DFT results

θ-Al2Cu (I4/mcm)
functional: HSE12
average DOS within approximately ±0.4 eV of the Fermi level: 0.269 states/eV per atom

Al8LaCa3 (R3m, #160), neutral Al monovacancy (site 2 of 4), supercell of 48 atoms
functional: r2SCAN
average DOS within approximately ±0.4 eV of the Fermi level: 0.483 states/eV per atom

Ti2GeN (P63/mmc, #194)
functional: SCAN
average DOS within approximately ±0.4 eV of the Fermi level: 0.503 states/eV per atom

Au5Mo (Amm2, #38)
functional: PBEsol
average DOS within approximately ±0.4 eV of the Fermi level: 0.617 states/eV per atom
spin polarization near E_F: 11.62 %
maximum atom-resolved spin moment: 0.692 μ_B

Al2LaSr2Ge4 (C2/m, #12)
functional: EV93
average DOS within approximately ±0.4 eV of the Fermi level: 0.401 states/eV per atom

C15 YbFe2 (Fd-3m), neutral Fe vacancy, 24-atom cell
functional: r2SCAN
remark: 4f moments left out
average DOS within approximately ±0.4 eV of the Fermi level: 0.928 states/eV per atom
spin polarization near E_F: -58.42 %
net μ_spin per cell: 33.26 μ_B
maximum atom-resolved spin moment: 2.447 μ_B

NbFeNiGa (I-4m2), neutral Ni vacancy, 32-atom cell
functional: r2SCAN+rVV10
average DOS within approximately ±0.4 eV of the Fermi level: 0.556 states/eV per atom

beta-diplatinum silicide, Ge dopant on a Si site (site 1 of 2), x_Ge = 5.56%
functional: BEEF-vdW
average DOS within approximately ±0.4 eV of the Fermi level: 0.205 states/eV per atom

Ni2CoMo2Si4 (Imm2, #44)
functional: optB88-vdW
average DOS within approximately ±0.4 eV of the Fermi level: 0.524 states/eV per atom

Ni11HfP (C2/m, #12), neutral Ni monovacancy (next to 2 Hf, 9 Ni and 1 P), supercell of 26 atoms
functional: HSEsol
average DOS within approximately ±0.4 eV of the Fermi level: 0.644 states/eV per atom

PdSc6Si2 (P31m, #157), neutral Pd-on-Sc antisite (4-fold site), supercell of 27 atoms
functional: PBEsol
average DOS within approximately ±0.4 eV of the Fermi level: 1.121 states/eV per atom

RhY6Te2 (P31m, #157), Cl dopant on a Te site, on 1 of 6 sublattice sites
functional: r2SCAN
remark: doubtful: the cells may differ in a second way, such as a distortion that only some of them made, so their differences needn't come from the stated change
average DOS within approximately ±0.4 eV of the Fermi level: 0.880 states/eV per atom